Computed values

## amorphous In-Ga-Zn oxide (In:Ga:Zn = 1:3:6), O atom (neighbours Ga at 1.85 Å (which has 4 O), Zn at 2.01 Å (4 O), Zn at 2.04 Å (3 O), Zn at 2.29 Å (4 O); 3.11 Å from the defect) at an O vacancy (charge 0; the missing O was bonded to 1 In and 2 Zn; nearest metals Zn at 1.6 Å, Zn at 1.7 Å, In at 1.9 Å, Zn at 3.0 Å and Zn at 3.0 Å)
LAK on r2SCAN geometries results
remark: such values missed their lab check; a learned potential made the glass
C_Q (e²qQ/h) of ¹⁷O: 2.68 MHz
electric field gradient asymmetry parameter: 0.85

## the reaction CH3CH* → CH3* + CH* on Si-terminated IrSi(011) (axes b < a < c)
harmonic transition-state theory on rev-vdW-DF2 results
remark: this method missed its lab check on barriers
log10 of the forward rate constant in s⁻¹ at 200 °C: -6.0
log10 of the forward rate constant in s⁻¹ at 300 °C: -2.6
log10 of the forward rate constant in s⁻¹ at 400 °C: -0.1
log₁₀(k_−1/s⁻¹), reverse step, per site with θ = 1 for each reacting adsorbate, T = 300 °C: -0.7

## half-OH, half-H terminated Si(100)-(2×1) surface (one of each per dimer, every OH on the same side of the row), etch step (*Si)2(*SiH)Si(OH) + H2O(g) + H2O(g) → (*Si)2Si(OH)2 + *SiH2 + H2O(g) (H2O breaking the Si-Si dimer bond, with a second H2O as the proton's relay), 1.18 nm² slab cell
r2SCAN+rVV10 results
remark: not checked against measurements
co-adsorption energy of both molecules before reaction (negative if bound): -1.39 eV
net reaction energy including product desorption, relative to the separated reactants: -1.06 eV
ΔE from separated reactants to adsorbed products, prior to desorption: -1.40 eV
product desorption energy: 0.34 eV

## amorphous HfO2 with 6.7 OH per nm², reaction O-H* + HfCl4 → O-HfCl3* + HCl at a full inhibitor layer of ethanol (bound by EtOH + OH* → C2H5O* + H2O; 5.9 per nm²), less one molecule per cell,, 1.19 nm² cell
r2SCAN+rVV10 results
remark: one patch of a glass that a learned potential made
transition-state Bader charge of the reacting O atom: -1.30 e
transition-state Bader charge of the reacting H atom: 0.39 e
transition-state Bader charge of the reacting Hf atom: 2.47 e
transition-state Bader charge of the reacting Cl atom: -0.39 e

## adsorbed cobalt cluster of 3 atoms on clean RuO2(110), non-reacted adsorption configuration
r2SCAN+rVV10 results
remark: this method missed its lab check; rests on an intact structure that is metastable against reacting with the surface; the slab's magnetism may be an artefact
energy of the heaped or upright form less the flat-lying form: 1.05 eV

## Be-doped GaN (P63mc, 1.39% of Ga sites substituted, 6.1×10²⁰ cm⁻³), periodic charge-neutral doping, pristine r2SCAN lattice constants, SOC not included
TASK on r2SCAN geometries results
remark: the same calculation in HSE06 missed its lab check
ΔEBM (pristine host, rigid-band model, equal hole density): 0.176 eV
m_opt (pristine host, rigid-band model, equal hole density): 1.43 m₀
unscreened free-carrier plasma energy from rigid emptying of the undoped host's valence bands to the same hole concentration: 0.767 eV

## interstitial hydrogen in amorphous InGaZnO4 quenched at 270 K/ps, sample-averaged
DD-PBE0 results
remark: a learned potential made the glass; not checked against measurements
position of the (+1/-1) defect level below the bottom of the conduction band (energetically most favourable site for each charge, hydride centres only at -1): -0.43 eV

## amorphous In-Ga-Zn-O (In:Ga:Zn = 5:1:3), Zn atom (bonded to 4 O at 1.86 to 2.07 Å), pristine, quenched model 3
HSE06 on r2SCAN geometries results
remark: such values missed their lab check; a learned potential made the glass
⁶⁷Zn NQCC (C_Q): -26.7 MHz

## SiFI3 on the Si-terminated C49-TiSi2(021) surface (a < c < b)
r2SCAN+rVV10//rev-vdW-DF2 results
remark: the same calculation in rev-vdW-DF2 missed its lab check on binding energies; some starts fell apart, so it may be short-lived
harmonic free energy of adsorption at 10 Pa and 200 °C: 0.78 eV
harmonic free energy of adsorption at 10 Pa and 300 °C: 1.05 eV
harmonic free energy of adsorption at 10 Pa and 400 °C: 1.31 eV

## rutile TiO2 supercell of 8 formula units with 1 Ti replaced by Mg and another 1 Mg added interstitially, lowest in energy of the arrangements tried, cell shape and volume relaxed, space group P1
r2SCAN+rVV10 results
remark: not checked against measurements
effective number of nearest neighbors around Mg: 5.4
greatest distance of any O atom from its ideal site: 0.34 angstrom

## bare Rh(111), C atom (bonded to H, 2 C and Ru; C-C 1.41 to 1.43 Å, C-Ru 2.28 Å; one of 3 alike) of intact adsorbed Ru(EtCp)2, coverage 1.01 per nm²
RPBE ΔSCF on r2SCAN+rVV10 geometries results
remark: not checked against measurements; partly dissociated, with a bond stretched by over 18%
C 1s BE shift from Ru(EtCp)2 vapor (reference atom: C bonded to H, 2 C and Ru, with heavy neighbors at 1.43, 1.43 and 2.18 Å), with the work function of the surface before adsorption added: -0.22 eV

## gaseous CH2(SiMe3)2, name: bis(trimethylsilyl)methane
PBE0-D3(BJ)//ωB97X-D3(BJ) results
ionization energy without geometry relaxation: 9.27 eV
AIE: 8.49 eV